First-principles data

| compound | space group | system | functional | remark | result |
|---|---|---|---|---|---|
| Ga<sub>4</sub>Ge<sub>3</sub> | C2/m | - | LAK | - | density of states N(E) averaged over approximately E<sub>F</sub> ± 0.2 eV 0.366 states/eV per atom |
| HfNbSeSTe<sub>2</sub> | - | nanosheet | r2SCAN+SOC | doubtful | density of states N(E) averaged over approximately E<sub>F</sub> ± 0.2 eV 0.606 states/eV per atom |
| La<sub>2</sub>Zr<sub>2</sub>O<sub>7</sub> | Fd-3m | +1% strain applied along the [111] axis | PW91 | - | calculated energy band gap 3.93 eV |
| WNb<sub>3</sub>S<sub>7</sub>Se | P3m1 | +1% (0001) biaxial strain, out-of-plane dimension fixed | PBE+D3(BJ) | - | elastic strain energy 2.434 meV/atom; average in-plane stress (tensile positive) 2.363 GPa |